| Crystal | Symmetry | Method | Result |
|---|---|---|---|
| tetragonal CaCu4Au8 | I4/mmm | DFT (r2SCAN) | imaginary dielectric function ε2 (interband only) at 3 eV 8.7; imaginary dielectric function ε2 (interband only) at 5 eV 4.6 |
| orthorhombic Sc3IrPd2 | Cmmm | DFT (r2SCAN) | imaginary dielectric function ε2 (interband only) at 3 eV 5.5; imaginary dielectric function ε2 (interband only) at 5 eV 14 |
| CrAu8 | I4/mmm | DFT (r2SCAN) | imaginary dielectric function ε2 (interband only) at 3 eV 8.2; imaginary dielectric function ε2 (interband only) at 5 eV 5.6 |
| tetragonal LaRuAs2 | I4/mmm | DFT (r2SCAN) | imaginary dielectric function ε2 (interband only) at 0.5 eV 29; imaginary dielectric function ε2 (interband only) at 0.75 eV 33; imaginary dielectric function ε2 (interband only) at 1 eV 28; imaginary dielectric function ε2 (interband only) at 1.25 eV 23; imaginary dielectric function ε2 (interband only) at 1.5 eV 25; imaginary dielectric function ε2 (interband only) at 2 eV 17 |
| Ca2PtSi3 | Fmmm | DFT (r2SCAN) | imaginary dielectric function ε2 (interband only) at 0.5 eV 44; imaginary dielectric function ε2 (interband only) at 0.75 eV 33; imaginary dielectric function ε2 (interband only) at 1 eV 13; imaginary dielectric function ε2 (interband only) at 1.25 eV 7.9; imaginary dielectric function ε2 (interband only) at 1.5 eV 8.1; imaginary dielectric function ε2 (interband only) at 2 eV 11 |
| tetragonal Sr2PdGa3Al4 | P-4m2 | DFT (r2SCAN) | imaginary dielectric function ε2 (interband only) at 0.5 eV 42; imaginary dielectric function ε2 (interband only) at 0.75 eV 42; imaginary dielectric function ε2 (interband only) at 1 eV 22; imaginary dielectric function ε2 (interband only) at 1.25 eV 19; imaginary dielectric function ε2 (interband only) at 1.5 eV 17; imaginary dielectric function ε2 (interband only) at 2 eV 22 |
| tetragonal Sc3RuPd2 | P4/mmm | DFT (r2SCAN) | imaginary dielectric function ε2 (interband only) at 0.5 eV 54; imaginary dielectric function ε2 (interband only) at 0.75 eV 35; imaginary dielectric function ε2 (interband only) at 1 eV 25; imaginary dielectric function ε2 (interband only) at 1.25 eV 22; imaginary dielectric function ε2 (interband only) at 1.5 eV 14; imaginary dielectric function ε2 (interband only) at 2 eV 11 |
| tetragonal MnIr2Pt | P4/mmm | DFT (r2SCAN) | imaginary dielectric function ε2 (interband only) at 3 eV 21; imaginary dielectric function ε2 (interband only) at 5 eV 6.2 |
| monoclinic MnVS4 | P2/m | r2SCAN+rVV10 | imaginary dielectric function ε2 (interband only) at 3 eV 8.6; imaginary dielectric function ε2 (interband only) at 5 eV 8.1 |
| orthorhombic LaAuZn2Al | Imm2 | DFT (r2SCAN) | imaginary dielectric function ε2 (interband only) at 3 eV 11; imaginary dielectric function ε2 (interband only) at 5 eV 7.4 |
| hexagonal Sc3Pd2PtGa3 | P-62m | DFT (r2SCAN) | imaginary dielectric function ε2 (interband only) at 0.5 eV 27; imaginary dielectric function ε2 (interband only) at 0.75 eV 26; imaginary dielectric function ε2 (interband only) at 1 eV 26; imaginary dielectric function ε2 (interband only) at 1.25 eV 31; imaginary dielectric function ε2 (interband only) at 1.5 eV 19; imaginary dielectric function ε2 (interband only) at 2 eV 26 |
| orthorhombic TiCu4Al | Cmmm | DFT (r2SCAN) | imaginary dielectric function ε2 (interband only) at 0.5 eV 22; imaginary dielectric function ε2 (interband only) at 0.75 eV 22; imaginary dielectric function ε2 (interband only) at 1 eV 25; imaginary dielectric function ε2 (interband only) at 1.25 eV 25; imaginary dielectric function ε2 (interband only) at 1.5 eV 28; imaginary dielectric function ε2 (interband only) at 2 eV 21 |
| tetragonal SrAg6Sb2 | P4/mmm | DFT (r2SCAN) | imaginary dielectric function ε2 (interband only) at 3 eV 11; imaginary dielectric function ε2 (interband only) at 5 eV 4.6 |
| monoclinic Co3Rh2 | C2/m | DFT (r2SCAN) | imaginary dielectric function ε2 (interband only) at 0.5 eV 91; imaginary dielectric function ε2 (interband only) at 0.75 eV 57; imaginary dielectric function ε2 (interband only) at 1 eV 44; imaginary dielectric function ε2 (interband only) at 1.25 eV 40; imaginary dielectric function ε2 (interband only) at 1.5 eV 35; imaginary dielectric function ε2 (interband only) at 2 eV 31 |
| tetragonal Tl2AgF6 | P42/mnm | DFT (r2SCAN) | imaginary dielectric function ε2 (interband only) at 3 eV 0.46; imaginary dielectric function ε2 (interband only) at 5 eV 1.1 |
| Sc2MgRh3 | P4/mmm | DFT (r2SCAN) | imaginary dielectric function ε2 (interband only) at 3 eV 7.6; imaginary dielectric function ε2 (interband only) at 5 eV 13 |
| BaZnSi | P63/mmc | DFT (r2SCAN) | imaginary dielectric function ε2 (interband only) at 0.5 eV 13; imaginary dielectric function ε2 (interband only) at 0.75 eV 8.5; imaginary dielectric function ε2 (interband only) at 1 eV 6.1; imaginary dielectric function ε2 (interband only) at 1.25 eV 18; imaginary dielectric function ε2 (interband only) at 1.5 eV 18; imaginary dielectric function ε2 (interband only) at 2 eV 10 |
| tetragonal LaPt2Zn9 | I41/amd | DFT (r2SCAN) | imaginary dielectric function ε2 (interband only) at 0.5 eV 109; imaginary dielectric function ε2 (interband only) at 0.75 eV 66; imaginary dielectric function ε2 (interband only) at 1 eV 46; imaginary dielectric function ε2 (interband only) at 1.25 eV 40; imaginary dielectric function ε2 (interband only) at 1.5 eV 34; imaginary dielectric function ε2 (interband only) at 2 eV 22 |
| La3In4Ga2 | C2/m | DFT (r2SCAN) | imaginary dielectric function ε2 (interband only) at 3 eV 15; imaginary dielectric function ε2 (interband only) at 5 eV 8.9 |
| tetragonal MgCrSe2 | P4/mmm | DFT (r2SCAN) | imaginary dielectric function ε2 (interband only) at 0.5 eV 11; imaginary dielectric function ε2 (interband only) at 0.75 eV 20; imaginary dielectric function ε2 (interband only) at 1 eV 5.0; imaginary dielectric function ε2 (interband only) at 1.25 eV 1.4; imaginary dielectric function ε2 (interband only) at 1.5 eV 0.88; imaginary dielectric function ε2 (interband only) at 2 eV 0.45 |
| Pt3In2Si | Cmcm | DFT (r2SCAN) | imaginary dielectric function ε2 (interband only) at 0.5 eV 70; imaginary dielectric function ε2 (interband only) at 0.75 eV 39; imaginary dielectric function ε2 (interband only) at 1 eV 24; imaginary dielectric function ε2 (interband only) at 1.25 eV 21; imaginary dielectric function ε2 (interband only) at 1.5 eV 19; imaginary dielectric function ε2 (interband only) at 2 eV 14 |
| orthorhombic CoNi2Pt | Pmm2 | DFT (r2SCAN) | imaginary dielectric function ε2 (interband only) at 0.5 eV 85; imaginary dielectric function ε2 (interband only) at 0.75 eV 63; imaginary dielectric function ε2 (interband only) at 1 eV 44; imaginary dielectric function ε2 (interband only) at 1.25 eV 40; imaginary dielectric function ε2 (interband only) at 1.5 eV 32; imaginary dielectric function ε2 (interband only) at 2 eV 26 |
| YRhAu2 | P4/mmm | DFT (r2SCAN) | imaginary dielectric function ε2 (interband only) at 0.5 eV 9.2; imaginary dielectric function ε2 (interband only) at 0.75 eV 12; imaginary dielectric function ε2 (interband only) at 1 eV 23; imaginary dielectric function ε2 (interband only) at 1.25 eV 34; imaginary dielectric function ε2 (interband only) at 1.5 eV 43; imaginary dielectric function ε2 (interband only) at 2 eV 28 |
| orthorhombic La3Zn11 | Immm | DFT (r2SCAN) | imaginary dielectric function ε2 (interband only) at 0.5 eV 88; imaginary dielectric function ε2 (interband only) at 0.75 eV 60; imaginary dielectric function ε2 (interband only) at 1 eV 45; imaginary dielectric function ε2 (interband only) at 1.25 eV 35; imaginary dielectric function ε2 (interband only) at 1.5 eV 31; imaginary dielectric function ε2 (interband only) at 2 eV 27 |